LAK on r2SCAN geometries gives a Zn atom (bonded to 4 O; 3.69 Å from the defect) at an O vacancy holding one H (charge +1; as H on metal; the missing O was bonded to 1 In and 3 Zn; nearest metals Zn at 2.0 Å, Zn at 2.2 Å, In at 2.6 Å, Zn at 2.7 Å and Zn at 3.2 Å) in amorphous InZnO_x (In/Zn = 1/5) (remark: such values missed their lab check; a learned potential made the glass) a C_Q (e²qQ/h) of ⁶⁷Zn of 19.9 MHz.

HSE06 on r2SCAN geometries predicts that a Zn atom (bonded to 4 O; 2.77 Å from the defect) at interstitial H (charge +1; as a hydroxyl; nearest metals Zn at 2.3 Å, Zn at 2.5 Å, Zn at 2.5 Å, Zn at 2.5 Å and In at 2.6 Å) in amorphous InZnO_x (In/Zn = 1/3) (remark: such values missed their lab check; a learned potential made the glass) has a C_Q (e²qQ/h) of ⁶⁷Zn of 5.4 MHz.

LAK on r2SCAN geometries gives a Zn atom (bonded to 3 O and 1 H; to 4 O without the defect; 1.67 Å from the defect) at interstitial H (charge -1; as H on metal; nearest metals Zn at 1.6 Å, Zn at 1.7 Å, Zn at 2.8 Å, Ga at 3.0 Å and Zn at 3.1 Å) in amorphous Ga-Zn oxide (Ga:Zn = 2:1) (remark: such values missed their lab check; a learned potential made the glass; usually not the lowest form at this charge; the sign means little, as η is near 1) a C_Q (e²qQ/h) of ⁶⁷Zn of -19.3 MHz.

LAK on r2SCAN geometries gives a Zn atom (bonded to 4 O at 1.90 to 2.10 Å) in amorphous GaZnO_x (Ga/Zn = 1/1) (defect-free, quenched sample 8) (remark: such values missed their lab check; a learned potential made the glass) a C_Q (e²qQ/h) of ⁶⁷Zn of 23.3 MHz.

DFT-r2SCAN gives a Zn atom (bonded to 3 O; to 4 O without the defect; 2.39 Å from the defect) at an O vacancy (charge +2; the missing O was bonded to 1 In and 2 Zn; nearest metals Zn at 2.0 Å, In at 2.1 Å, Zn at 2.4 Å, Zn at 3.4 Å and Zn at 3.4 Å) in amorphous In-Zn oxide (In:Zn = 1:1) (remark: such values missed their lab check; a learned potential made the glass; includes a lasting rearrangement of the glass) a C_Q (e²qQ/h) of ⁶⁷Zn of 56.8 MHz and a quadrupole asymmetry parameter η of 0.29.

HSE06 on r2SCAN geometries gives a Zn atom (bonded to 4 O; 3.38 Å from the defect) at an O vacancy holding one H (charge -1; as H on metal; the missing O was bonded to 5 Zn; nearest metals Zn at 1.8 Å, Zn at 1.9 Å, Zn at 2.1 Å, Zn at 2.2 Å and Zn at 2.3 Å) in amorphous In-Zn oxide (In:Zn = 1:2) (remark: such values missed their lab check; a learned potential made the glass; it may ionize in a larger cell; metals trap two of the electrons, and in HSE06 such forms are almost never as stable as charge +1; the sign means little, as η is near 1) a C_Q (e²qQ/h) of ⁶⁷Zn of -13.2 MHz.

r2SCAN with semicore states gives a Zn atom (bonded to 4 O at 1.97 to 2.14 Å) in amorphous GaZnO_x (Ga/Zn = 1/2) (defect-free, quenched sample 6) (remark: such values missed their lab check; a learned potential made the glass) a C_Q (e²qQ/h) of ⁶⁷Zn of 24.7 MHz.

HSE06 on r2SCAN geometries gives a Zn atom (bonded to 4 O; 2.79 Å from the defect) at interstitial H (charge -1; as H on metal; nearest metals Zn at 1.8 Å, Zn at 1.8 Å, Zn at 2.6 Å, Zn at 2.8 Å and Zn at 2.8 Å) in amorphous GaZnO_x (Ga/Zn = 1/5) (remark: such values missed their lab check; a learned potential made the glass; usually not the lowest form at this charge) a C_Q (e²qQ/h) of ⁶⁷Zn of -23.6 MHz.

LAK on r2SCAN geometries predicts that a Zn atom (bonded to 4 O; 3.39 Å from the defect) at an O vacancy holding one H (charge +1; as H on metal; the missing O was bonded to 1 In, 1 Ga and 2 Zn; nearest metals Zn at 1.9 Å, Zn at 2.0 Å, Ga at 2.4 Å, In at 2.4 Å and Zn at 2.9 Å) in a-In–Ga–Zn–O with cation ratio In:Ga:Zn = 1:3:6 (remark: such values missed their lab check; a learned potential made the glass; the sign means little, as η is near 1) has a C_Q (e²qQ/h) of ⁶⁷Zn of 12.2 MHz.

HSE06 on r2SCAN geometries predicts that a Zn atom (bonded to 4 O; 3.43 Å from the defect) at an O vacancy with one H 2.1 Å away (charge -1; as H on metal; the missing O was bonded to 2 Ga and 1 Zn; the metals nearest to the vacant site are Ga at 1.4 Å, Ga at 1.4 Å, Zn at 2.1 Å, In at 3.1 Å and Zn at 3.1 Å) in a-In–Ga–Zn–O with cation ratio In:Ga:Zn = 1:1:2 (remark: such values missed their lab check; a learned potential made the glass; metals trap two of the electrons, and in HSE06 such forms are almost never as stable as charge +1) has a C_Q (e²qQ/h) of ⁶⁷Zn of -17.2 MHz.

HSE06 on r2SCAN geometries predicts that a Zn atom (bonded to 4 O; 2.55 Å from the defect) at interstitial H (charge -1; as H on metal; nearest metals Zn at 1.8 Å, Ga at 1.8 Å, Zn at 2.2 Å, Zn at 2.5 Å and Zn at 2.7 Å) in a-In–Ga–Zn–O with cation ratio In:Ga:Zn = 1:1:4 (remark: such values missed their lab check; a learned potential made the glass; usually not the lowest form at this charge; the sign means little, as η is near 1) has a C_Q (e²qQ/h) of ⁶⁷Zn of -25.2 MHz.